With LAK + Landauer transport, we obtain for the Σ17 (223)[1-10] symmetric tilt grain boundary in bcc W (remark: the same calculation in r2SCAN missed its lab check) a specific resistance of 1.54 fΩ m², a 1 − T̄ (T̄ = mean electron transmission probability) of 53.0 % and a Landauer conductance per unit cross-sectional area of 0.3434 ×10¹⁵ S/m².
With LAK + Landauer transport, we obtain for the (3 3 10)[1-10] symmetric tilt GB in C11b-structure MoSi2 (remark: the same calculation in r2SCAN missed its lab check on pure metals' clean boundaries; sensitive to the cell, as the crystal has few channels) a specific resistance of 18.2 fΩ m², a 1 − T̄ (T̄ = mean electron transmission probability) of 68.6 % and a Landauer conductance per unit cross-sectional area of 0.03766 ×10¹⁵ S/m².
Calculations on the fcc Rh(111) / 12.4 B atoms per nm² / fcc Rh(111) junction (listed from the bottom up, close-packed rows parallel, the two leads twinned) with r2SCAN + Landauer transport (remark: this method missed its lab check on sharp joins of pure metals; an idealized interface; it has moments that may be an artifact) yield a specific resistance of 0.739 fΩ m², a 1 − T̄ (T̄ = mean electron transmission probability) of 61.6 % and a Landauer conductance per unit cross-sectional area of 0.8339 ×10¹⁵ S/m².
Calculations on the fcc Rh(111) / about 10 Å of melt-quenched TaN / fcc Rh(111) junction (mean of 3 small samples, listed from the bottom up, close-packed rows parallel, the two leads twinned) with r2SCAN + Landauer transport (remark: this method missed its lab check on sharp joins of pure metals; a learned potential made the glass; the film is partly ordered; it has moments that may be an artifact) yield a specific resistance of 5.34 fΩ m².
With r2SCAN + Landauer transport, we obtain for the bcc Mo(110) / 1 atomic plane of hcp Ru(0001) / bcc Mo(110) junction (layers given from bottom to top, coincidence supercell of 14:15:14 surface cells, strain ≤ 1.8%, close-packed directions rotated by 11° then 11° from one crystal to the next) (remark: this method missed its lab check on sharp joins of pure metals; an idealized interface; a layer is distorted or partly rebuilt) a specific resistance of 0.765 fΩ m², a 1 − T̄ (T̄ = mean electron transmission probability) of 47.2 % and a Landauer conductance per unit cross-sectional area of 0.6179 ×10¹⁵ S/m².
Calculations on the (41-52) twin boundary in WC-type WC with r2SCAN + Landauer transport (remark: this method missed its lab check on pure metals' clean boundaries) yield a specific resistance of 7.72 fΩ m², a 1 − T̄ (T̄ = mean electron transmission probability) of 67.8 % and a Landauer conductance per unit cross-sectional area of 0.08780 ×10¹⁵ S/m².
Calculations on the hcp Ru(0001) / C40 VSi2(0001) junction (layers bottom-up, 3:1 surface cells, max. strain 1.7%, close-packed directions parallel) with LAK + Landauer transport (remark: the same calculation in r2SCAN missed its lab check on sharp joins of pure metals; an idealized interface) yield a specific resistance of 2.96 fΩ m², a mean electron reflection probability for incidence from the lower Ru of 87.6 %, an averaged electron reflection probability from the overlying VSi2 side of 39.8 % and a Landauer conductance per unit cross-sectional area of 0.2154 ×10¹⁵ S/m².
With r2SCAN + Landauer transport, we obtain for the 96° (1 1 -3)/(-1 2 0) asymmetric grain boundary in C54-TiSi2 (axes chosen with a < b < c) (remark: this method missed its lab check on pure metals' clean boundaries; a lower structure may exist) a specific resistance of 2.33 fΩ m², a mean probability of electron backscattering into the (1 1 -3) grain for incidence from that grain of 57.6 %, a mean probability of electron backscattering into the (-1 2 0) grain for incidence from that grain of 60.4 % and a Landauer conductance per unit cross-sectional area of 0.2534 ×10¹⁵ S/m².
With PBEsol+SOC + Landauer transport, we obtain for the N-terminated rock-salt TaN(111) / C11b MoSi2(110) junction (lower crystal first, 7:3 ratio of surface cells, max. strain 2.6%, 19° between close-packed directions of adjacent crystals) (remark: the same calculation in r2SCAN missed its lab check on sharp joins of pure metals; an idealized interface; sensitive to the cell, as the crystal has few channels) a specific resistance of 20.6 fΩ m², a mean electron reflection coefficient for incidence from the bottom TaN layer of 97.4 %, an averaged electron reflection probability from the overlying MoSi2 side of 67.7 % and a Landauer conductance per unit cross-sectional area of 0.04015 ×10¹⁵ S/m².
Calculations on the fcc Cu(111)/CsCl-type OsAl(110) interface (lower crystal first, 12:5 ratio of surface cells, max. strain 1.7%, 5° between close-packed directions of adjacent crystals) with r2SCAN + Landauer transport (remark: this method missed its lab check on sharp joins of pure metals; an idealized interface) yield a specific resistance of 1.07 fΩ m², a mean electron reflection probability for incidence from the lower Cu of 52.7 %, an averaged electron reflection probability from the overlying OsAl side of 60.3 % and a Landauer conductance per unit cross-sectional area of 0.5271 ×10¹⁵ S/m².
Calculations on the hcp Ru(0001) / 4 atomic planes of CsCl-type NiAl(110) / hcp Ru(0001) junction (from bottom to top, 13:7:13 cell coincidence, strain no more than 1.5%, close-packed rows aligned) with r2SCAN + Landauer transport (remark: this method missed its lab check on sharp joins of pure metals; an idealized interface) yield a specific resistance of 2.21 fΩ m², a 1 − T̄ (T̄ = mean electron transmission probability) of 78.9 % and a Landauer conductance per unit cross-sectional area of 0.3564 ×10¹⁵ S/m².
Calculations on an interlayer of nitrogen (11.5 atoms/nm²) sandwiched between two (111) surfaces of L1_2-ordered Al3Sc (bottom layer named first, in-plane close-packed rows parallel, upper lead aligned with lower lead) with LAK + Landauer transport (remark: the same calculation in r2SCAN missed its lab check on sharp joins of pure metals; an idealized interface) yield a specific resistance of 3.17 fΩ m², a 1 − T̄ (T̄ = mean electron transmission probability) of 63.1 % and a Landauer conductance per unit cross-sectional area of 0.1990 ×10¹⁵ S/m².